r2SCAN predicts that CoCu2 [P-3m1, #164] (-1.5% biaxial strain in the (0001) plane) has a density of states within about 0.2 eV of the Fermi level of 0.522 states/eV per atom, a mean Fermi velocity of 5.520 10⁵ m/s, a spin polarisation near the Fermi level of -50.41 % and a largest spin moment on one atom of 1.932 μB.

PBEsol gives CaP2Pd4Si2Y [P4mm, #99] (+2% uniaxial strain along [110]) a density of states within about 0.2 eV of the Fermi level of 0.410 states/eV per atom, an energy relative to the unstrained cell of 1.824 meV/atom and a uniaxial stress, positive in tension of 1.856 GPa.

r2SCAN gives Pb4SiGe3 [Pmm2] (on the lattice of Sn4SiGe3) a density of states within about 0.2 eV of the Fermi level of 0.212 states/eV per atom.

r2SCAN gives AlAu6Pd [I4/mmm, #139] a density of states within about 0.2 eV of the Fermi level of 0.280 states/eV per atom, a shear modulus (Hill average) of 29.84 GPa, a Young's modulus (Hill average) of 84.12 GPa, an elastic constant C11 of 185.4 GPa, an elastic constant C12 of 150.8 GPa and an elastic constant C13 of 138.3 GPa.